| compound | system | theory | remark | ⁶⁷Zn quadrupole coupling constant (C_Q) [MHz] | quadrupolar asymmetry parameter η$_Q$ |
|---|---|---|---|---|---|
| amorphous InGaZnO4 of low density (5.53 g/cm³) | Zn atom (bonded to 4 O; 3.59 Å from the defect) at interstitial H (charge +1; as a hydroxyl; nearest metals Zn at 2.4 Å, Ga at 2.5 Å, Ga at 2.5 Å, In at 2.6 Å and In at 3.0 Å) | DFT-r2SCAN | such values missed their lab check; a learned potential made the glass; the sign means little, as η is near 1 | 23.6 | 0.91 |